First-principles data

Crystal & System & Method & Mean bond length from Co to F [Å] & Mean bond length from Co to water [Å] & Number of hydrogen bonds donated to the outer waters & Number of hydrogen bonds accepted from the outer waters \\
\hline
aqueous [CoF$_4$(H$_2$O)$_2$]²⁻ ion & octahedral, S = 3/2 & B3LYP-D4/C-PCM with 12 explicit outer waters & 2.070 & 2.186 & 4 & 10 \\